r2SCAN+rVV10 predicts that an inhibitor layer of (3-aminopropyl)triethoxysilane (bound by APTES → SiC9H22NO3* + ½ H2) on bare Ru(0001) (1.57 nm² cell, 0.6 molecules per nm²) has a fraction of the surface covered by the molecules' van der Waals spheres of 0.41, a diameter of the widest opening of 7.0 Å and a mean height of the molecules' top atoms above the surface of 7.2 Å.
r2SCAN+rVV10 predicts that Ga-substituted m-phase ZrO2 (P21/c) with a Ga cation fraction of 6.25% and a compensating O-vacancy fraction of 1.56% (+1% biaxial strain relative to the polar phase's (111) plane, lowest-energy orientation for this phase, one Zr30Ga2O63 SQS cell) has a density of 6.051 g/cm³ and an effective polar phonon frequency of 328 cm-1.